At the HSE06+D3(BJ) level, CaS2C2O6H6 (R-3) (on the lattice of CaS2C2O6F6) shows a calculated Eg^dir of 6.347 eV.
At the HSE06+D3(BJ) level, Se3 Ti1 (Cmcm, No. 63) (remark: doubtful) shows a calculated Eg^dir of 0.640 eV.